First-principles data

CaSiP2 in No. 92, at a temperature of 300 K | r2SCAN | frequency below which heat is carried (50%): 57 cm-1 | frequency below which heat is carried (90%): 165 cm-1